w-AlN, Sc substitutional on Al adjacent to a B substitutional on Al, charge +1, spin 1/2, about Cs symmetry, nucleus: Al with 4 N at 1.87 to 1.93 Å, 1.93 Å from the atom with the most spin
functional: HSE06 hybrid DFT
e²qQ/h of ²⁷Al: 6.27 MHz
η_Q: 0.00
Voronoi spin population of the atom: 0.001 electrons
atomic s spin population ρ_s (PAW sphere): -0.003 electrons
p-orbital spin population in the atom's PAW sphere: -0.005 electrons
d-orbital spin population in the atom's PAW sphere: 0.004 electrons

perovskite BaTiO3:Ca,Hf (1 Ca_Ba + 1 Hf_Ti per 8 f.u.), one special quasirandom structure, stress-free, space group R3m
functional: HSE06 on r2SCAN+rVV10 geometries
remark: not checked against measurements
theoretical energy gap: 4.0 eV

α-cristobalite SiO2(101) with a single-silanol surface concentration of 4.9 × 10¹⁴ cm⁻², reaction O-InMe2* + OH → O-InMe(OH)* + Me (ligand's substitution by a radical; following O-H* + InMe3 → O-InMe2* + CH4; the grafted In is bonded to one O and one OH of the surface), simulation cell of area 1.63 nm²
functional: rev-vdW-DF2//r2SCAN+rVV10
remark: not checked against measurements; an electron probably moves, or a bond changes, on adsorption; the surface has already gained unpaired spins
reactant E_ad (negative for exothermic adsorption): -1.60 eV

beta-Si3N4 in P63/m, hexagonal, Ti substitutional on Si adjacent to a C substitutional on Si, total magnetic moment 1 μB for q = -1 and 0 μB for q = -2, metastable configuration at q = -2
functional: HSE06 hybrid DFT
remark: it has rearranged away from the named sites
ε(−1/−2) − E_v: 4.43 eV
E_c − ε(−1/−2): 1.33 eV